- SbB₇N₈ (Imm2, orthorhombic): LDA D(E) averaged from about 0.4 eV below to about 0.4 eV above E_F 0.135 states/eV per atom